Computed values

PW6B95-D3(BJ)//ωB97X-D3(BJ) run on gas-phase ligand substitution of Ta(CH3)3Cl2 with SiH3N(CH3)2, giving Ta(N(CH3)2)(CH3)2Cl2 and releasing SiH3CH3 (remark: not checked against measurements) finished: ΔHr(T = 298 K) = -78.4 kJ mol⁻¹
r2SCAN ΔSCF on r2SCAN+rVV10 geometries run on bare, unpassivated (100) TiN, surface Ti atom (bonded to 5 N, and to O of the adsorbate; level with the adsorbate-free surface's top heavy atom) beside the adsorbed product of the step CoCp(CO)2 → Co(C5H5)(CO)* + CO*, coverage 0.86 × 10¹⁴ cm⁻² (remark: its lab check passed, but had no case like this; the product may have lower forms) finished: binding energy offset of the titanium 2p3/2 photoemission peak from the substrate's own peak = 0.32 eV, initial-state contribution to the Ti 2p3/2 core-level shift relative to the substrate peak = 0.41 eV, Ti 2p3/2 core-level shift from the substrate line (final-state part only) = -0.09 eV
LAK on r2SCAN geometries run on amorphous In-Zn-O with In:Zn = 2:1, In atom (bonded to 4 O at 2.03 to 2.14 Å), melt-quench model no. 5, without defects (remark: such values missed their lab check, which had only other elements; a learned potential made the glass; the sign means little, as η is near 1) finished: C_Q(¹¹⁵In) = -377 MHz
LAK with a full core hole on r2SCAN geometries run on amorphous InGaZnO4 quenched at 3 K/ps, O atom (neighbours Ga at 1.85 Å (which has 4 O), Ga at 1.90 Å (3 O), In at 2.16 Å (5 O); 2.93 Å from the defect) at an O vacancy (charge 0; the missing O was bonded to 1 In, 1 Ga and 1 Zn; nearest metals Ga at 1.6 Å, Zn at 1.6 Å, In at 1.9 Å, Ga at 3.5 Å and Ga at 3.6 Å) (remark: such values missed their lab check; a learned potential made the glass) finished: O K-edge NEXAFS onset shift referenced to the same atom without the defect = -0.45 eV, O K-edge NEXAFS centroid shift referenced to the same atom without the defect = 0.14 eV
HSE06 ΔSCF on r2SCAN geometries run on amorphous In-Ga-Zn oxide (In:Ga:Zn = 5:1:3), O atom (neighbours Ga at 1.82 Å (which has 4 O), Zn at 1.99 Å (4 O), In at 2.10 Å (5 O); 2.57 Å from the defect) at an O vacancy (charge +2; the missing O was bonded to 2 In and 1 Ga; nearest metals In at 1.4 Å, In at 2.5 Å, Zn at 2.9 Å, Ga at 3.0 Å and Zn at 3.3 Å) (remark: not checked against measurements; a learned potential made the glass; includes a lasting rearrangement of the glass; without the cell's charged background, about 0.2 eV higher per unit of positive charge) finished: ΔEB(O 1s) with respect to the pristine-film O average = 0.18 eV
harmonic transition-state theory on r2SCAN+rVV10//rev-vdW-DF2 run on dissociation of adsorbed Rh(acac)3 into Rh(CH3C(O)CHC(CH2)O)(acac)2* and H* over Rh(211) at a precoverage of 10.1 H atoms per nm², 1.78 nm² cell, acac: acetylacetonate (remark: the same calculation in rev-vdW-DF2 missed its lab check on clean surfaces' barriers; any barrier to entering the layer is left out; the slab's lower magnetic state isn't used; may be too fast, as any rise to the separated fragments isn't counted) finished: log10 of the probability of reaction per impinging gas molecule at 300 °C, provided the layer does not block it = 0.0
r²SCAN run on HfN (hafnium(III) nitride) [No. 225], Sn diffusing by the vacancy mechanism, N-substitutional, in a pair with V_N, rich limits at Δμi = 0 or zero vacancy formation energy, whichever is reached first, without other compounds (remark: this method missed its lab check; diffusion in real samples may be far faster) finished: activation energy of diffusion with equilibrium vacancies, Hf-rich = 2.74 eV, activation energy of diffusion with equilibrium vacancies, N-rich = 3.62 eV
r²SCAN run on Cu (copper) [No. 225], Zr-Cl complex formed by replacing two Cu atoms with one Zr and one Cl, separated by 2.56 Å, their lattice sites by 2.53 Å, 2 host atoms adjacent to both, 108-site supercell (remark: this method missed its lab check on indium's pairs in Cu and Ag) finished: Eb (positive if bound) = 0.348 eV
HSE run on nitrogen vacancy near the Al2SiO5/GaN(0001) interface, 4.1 Å into GaN from interface 1, Ga-face GaN (0001) / Al2SiO5, 4-fold Ga coordination (remark: one site in one model; shallow levels aren't counted) finished: stable charge state q at EF = EV (GaN) = 3 e, q (EF at GaN CBM) = -1 e
B3LYP-D4/C-PCM run on 2nd intermediate in Sn-O cleavage with HF2⁻(aq) as the etching species and the Sn(OH)F2-OSn(OH)3 cluster standing in for SnO2, 3 further explicit waters, etchant at 1 mol/L, a path on which the metal first binds the new group; at this point: with the bond whole and a new group other than water on the metal finished: Sn(central)–O(leaving) bond length = 2.120 Å
PBEsol ΔSCF on r2SCAN+rVV10 geometries run on a-Al2O3 with OH coverage of 7.2 nm⁻², F atom (bonded to C; one of 6 alike) of intact adsorbed hexafluoroacetylacetone (enol), coverage 0.90 × 10¹⁴ cm⁻² (remark: not checked against measurements; one small patch, and a learned potential made the glass; the surface is metastable, as it has a lower form) finished: ΔEB(F 1s) vs. F bonded to C in gas-phase Hhfac, mean of 6 alike atoms = -0.88 eV
r2SCAN+rVV10 run on ZrCl4 on the clean TiO2-terminated tetragonal SrTiO3(001) surface, 0.83 intact molecules per nm² (remark: the real surface's reconstruction is left out) finished: Q_Bader(adsorbate), net = -0.06 e, adsorbate-induced shift of the vacuum level = 1.24 eV
r2SCAN on r2SCAN+rVV10 geometries run on aminated monoclinic HfO2(001) (bridging NH2: 3.8 nm⁻², bridging OH: 3.8 nm⁻²), intact adsorbed AsH3, coverage 0.95 × 10¹⁴ cm⁻² (remark: the surface is metastable, as it has a lower form) finished: adsorbate-induced VL shift vs. the surface before adsorption = -0.22 eV
r2SCAN on HSE06 geometries run on beta-Ga2O3 [C2/m], Fe on Ga's site next to Zr on Ga's site, charge +1, spin 5/2, on the Ga site with 6 O at a mean 2.00 Å and the Ga site with 6 O at a mean 2.00 Å, about C1 symmetry, nucleus: O with 3 Ga at 1.87 to 2.10 Å and 1 Fe at 2.05 Å, 2.05 Å from the atom with the most spin finished: oxygen-17 quadrupole coupling constant (QCC) = -2.49 MHz, Voronoi spin population of the atom = 0.099 electrons
r²SCAN run on amorphous phase of In-Ga-Zn-O with 3:1:2 cation stoichiometry, O atom (bonded to 2 Ga and 1 Zn; to 1 In, 2 Ga and 1 Zn without the defect; 2.56 Å from the defect) at an O vacancy with one H 2.8 Å away (charge -1; as H on metal; the missing O was bonded to 1 In, 1 Ga and 2 Zn; the metals nearest to the vacant site are Ga at 1.5 Å, In at 1.8 Å, Zn at 2.7 Å, Zn at 2.9 Å and Zn at 3.0 Å) (remark: such values missed their lab check; a learned potential made the glass; it may ionize in a larger cell; metals trap two of the electrons, and in HSE06 such forms are almost never as stable as charge +1) finished: ¹⁷O quadrupole coupling C_Q (eQV_zz/h) = 4.45 MHz, η (EFG) = 0.14
r2SCAN+rVV10//rev-vdW-DF2 run on cleavage of Si2H6* into SiH3SiH2* + H* on a tetragonal WSi2(112) slab terminated by Si and pre-covered by 9.6 CO per nm², slab cell with a surface area of 1.24 nm² (remark: the same calculation in rev-vdW-DF2 missed its lab check on clean surfaces' barriers; the layer has a lower arrangement that the search missed; the surface itself rearranges; counts from the reactant's rearranged layer; the search may have missed a lower arrangement of the layer; may include a further rebuilding of the surface; the layer is metastable; the top lies below the separated reactants or products) finished: transition-state energy relative to the gas-phase reactant = 0.64 eV, difference in gas-referenced transition-state energy between the covered and clean surfaces (covered − clean) = 0.72 eV
rev-vdW-DF2 run on β-phase Si3N4 (0001) surface with areal densities of 6.0 NH2/nm² and 6.0 NH/nm², band of the bend of NH bonded to Mo and Si (mixed with the Mo-N stretch of N bonded to C and Mo; one mode per cell) at the reacting site after the step N-H* + Mo(NtBu)2(NMe2)2 → N-Mo(NtBu)2(NMe2)* + HNMe2, 1.5 nm² per periodic cell (remark: such values missed their lab check in r2SCAN+rVV10; the product may have lower forms) finished: harmonic frequency = 1100 cm⁻¹
r2SCAN+rVV10 run on Si44O66 model of amorphous SiOₓ with x = 1.5, reaction Si-Si + HCl → Si-Cl + H-Si of one molecule with one Si-Si bond, post-reaction, one 2.33 Å Si–Si bond taken as typical, attacked Si bonded to 3 O and 1 Si, leaving Si to 1 O and 3 Si angled at 104°, 108°, 114° from the bond (remark: the glass is a bond-switching model) finished: Bader effective charge of the Si being attacked = 3.20 e, Bader effective charge of the departing Si atom = 1.50 e, Bader charge of the molecule-derived Cl = -0.77 e, Bader charge of the transferred hydrogen = -0.64 e
r²SCAN run on Si substitutional for Mo at the C11b MoSi2 (211) twin boundary, antisite areal density 1/0.85 nm⁻² (remark: not checked against measurements; the antisite atom relaxes over 1 Å off that site) finished: minimum segregation energy over all sites, relative to a substitutional site in bulk MoSi2 (negative if bound) = -2.23 eV
ωB97X-D3(BJ) run on gaseous CrO2(NMe2)2⁻, doublet, anion of: bis(dimethylamido)dioxochromium finished: stockholder (Hirshfeld) charge on Cr = 0.62 e, Hirshfeld partial charge on each oxygen atom = -0.47 e, Hirshfeld charge q(NMe2) of each dimethylamido ligand = -0.34 e, net Hirshfeld spin population at the Cr site = 0.93, Hirshfeld spin on each O = -0.01, ρ_spin(Hirshfeld) per NMe₂ ligand = 0.05
DD-r2SCAN run on zinc-blende GaP [F-43m], Mg on Ga's site, in its lowest form at each charge (remark: not checked against measurements) finished: relaxation volume in charge state -1 with the Fermi level at the valence band maximum = 7.1 Å³, relaxation volume in charge state -1 with the Fermi level at the conduction band minimum = 9.9 Å³, dΔE_f/dε for (001) in-plane biaxial strain (positive in tension), q = -1, εF = 0 at the VBM = -46 meV/%, strain derivative of the defect formation energy under uniaxial tension along [110], charge state -1, Fermi level at the VBM = -23 meV/%
r²SCAN run on GaAs (gallium monoarsenide) [No. 216], Ga-site Ni at a perfect (undissociated) screw dislocation, Burgers vector 1/2⟨110⟩, line along ⟨110⟩, core structure: glide set, reconstructed with a double period, one defect per 16.0 Å of line finished: dNN(Ni), bulk, q = -1 = 2.35 Å, Löwdin partial charge of Ni in the bulk for the -1 charge state = 0.81 e, Hirshfeld μ(Ni), bulk site, charge state -1 = 1.25 μ_B
ωB97X-D3(BJ) run on gaseous Fe(CO)3(thf)⁺, quartet, cation of: tricarbonyl(tetrahydrofuran)iron (remark: a ground state's spin is unsure) finished: distance from central Fe to ligand C = 2.005 Å, distance from central Fe to ligand O = 2.016 Å, minimum bond angle θ(C–Fe–C) = 109 °, largest angle subtended at Fe by two C atoms = 110 °, smallest angle subtended at iron by its carbon and oxygen neighbours = 108 °, maximum C–Fe–O valence angle = 113 °
r2SCAN with semicore states run on amorphous Ga-Zn-O with Ga:Zn = 2:1, O atom (bonded to 3 Ga at 1.90 to 1.92 Å), melt-quench model no. 7, without defects (remark: such values missed their lab check; a learned potential made the glass) finished: ¹⁷O quadrupole coupling C_Q (eQV_zz/h) = 6.33 MHz
r2SCAN+rVV10//rev-vdW-DF2 run on H2O on ruthenium(10-15) with a Me-amd precoverage of 2.4 per nm², 1.69 nm² cell, Me-amd: N,N'-dimethylacetamidinate (remark: the same calculation in rev-vdW-DF2 missed its lab check on clean surfaces; the clean surface's cell may differ in width) finished: change in adsorption energy relative to the clean surface (positive = weaker binding) = 0.20 eV
r²SCAN run on NbSi2 (niobium disilicide) [No. 180], Ge_i migration (remark: not checked against measurements) finished: diffusion barrier along [001] = 0.90 eV, migration energy for three-dimensional diffusion = 1.27 eV, dissolution energy of Ge at the rate-limiting saddle point (reference: bulk germanium) = 4.55 eV, E_int − E_min, with E_int for the true interstitial and E_min for the lowest-energy form, on a host site = 0.38 eV, interstitial migration energy Em along a path that never takes a substitutional site = 1.70 eV
ωB97M-V/SMD//B3LYP-D4 with no outer waters run on [Sn(C2O4)2(H2O)2] in water, octahedral, singlet, ligand bound by 4 carboxyl O; ligand, in any protonation state: oxalate finished: IAO partial charge of Sn = 2.06 e, mean intrinsic atomic orbital charge per oxalate ligand = -1.28 e, IAO charge per coordinated H2O (avg.) = 0.25 e, IAO partial charge of the most positively charged hydrogen atom = 0.465 e
RPBE//rev-vdW-DF2 run on *N2O → *NO + *N on CH2CHCH2*-precovered Mo(110), 2.7 CH2CHCH2* nm⁻², slab cell with a surface area of 1.12 nm² (remark: an adsorbed state may be short-lived; it may split as it lands) finished: activation barrier relative to the adsorbed reactant = 0.45 eV
collision-limit rate theory on PBE0-D3(BJ)//ωB97X-D3(BJ) run on homogeneous gas-phase protolytic reaction between Ti(NH2)2F2 and NH3 producing Ti(NH2)3F and HF (remark: the same calculation in ωB97M-V missed its lab check on rates; no saddle was found, and the real rate may be far lower) finished: log10 of an upper bound on the high-pressure-limit rate coefficient in cm³ molecule⁻¹ s⁻¹ at 100 °C = -24.2, log10 of an upper bound on the high-pressure-limit rate coefficient in cm³ molecule⁻¹ s⁻¹ at 200 °C = -21.1, log10 of an upper bound on the high-pressure-limit rate coefficient in cm³ molecule⁻¹ s⁻¹ at 300 °C = -19.0, log10 of an upper bound on the high-pressure-limit rate coefficient in cm³ molecule⁻¹ s⁻¹ at 400 °C = -17.5
HSE06-D3(BJ) on r2SCAN+rVV10 geometries run on single-layer ZrS2 stacked on polar single-layer CuBiP2S6, commensurate √3×√3 on 1×1 cells, rotated by 30°, strain applied to the polar layer, as its dipole turns from pointing away from ZrS2 to pointing at it (remark: not checked against measurements) finished: change in electrostatic potential difference (top vacuum minus bottom vacuum) = 0.667 V
transition-state theory on r2SCAN+rVV10 run on borosilicate glass with four B to 15 Si (modelled as Si30B8O72), one CO2 molecule, at one cell's bottleneck, in a ring of 9 Si, 1 B and 10 O atoms, centred 1.81 Å from the nearest atom of the undisturbed glass, closest contact C to O 2.49 Å (remark: not checked against measurements; the glass is a bond-switching model; uncertain by an order of magnitude or more; a real film may be far more permeable) finished: log10 of that cell's dilute-gas permeability in mol/(m s Pa) at 200 °C = -21.5, log10 of that cell's dilute-gas permeability in mol/(m s Pa) at 400 °C = -19.6, log10 of that cell's dilute-gas permeability in mol/(m s Pa) at 900 °C = -17.5
r2SCAN on HSE06 geometries run on C (carbon) [No. 227], Cd on a lattice site, charge +1, spin 3/2, about Td symmetry, nucleus: Cd with 12 C at 1.92 to 2.58 Å, part of the defect, 1.92 Å from the atom with the most spin (remark: the isotropic part lacks core polarization) finished: A_iso(¹¹¹Cd) = 442 MHz, b(¹¹¹Cd) [A∥ = a + 2b] = 0.00 MHz